Calculated properties

When ordered K₀.₅Li₁.₅S [R3̄m, No. 166] is calculated with r²SCAN, the calculated band gap is 4.0 eV.
We ran HSE06+D3 on C₂Br₆Zn [P2₁/c, No. 14] (at 2 GPa) and found that its density is 3.995 g/cm³, its mean distance to the nearest neighbour is 1.932 Å and its mean distance from the Br site to its first shell of neighbours is 1.935 Å.